compound  space group  method  remark  result
Hf2CdC  R-3m  HSE06  -  volume 17.6 A^3/atom
MgSn2BiAs  Cmc21  sX-LDA  -  calculated bandgap 0.00 eV
MgNb2Rh3  P4/mmm  PET-OMat-S (machine-learned potential)  without LO-TO splitting  highest-frequency Γ mode without LO–TO splitting 291 cm^-1
KCdAs  P4/nmm  LAK  -  E_form -0.54 eV per atom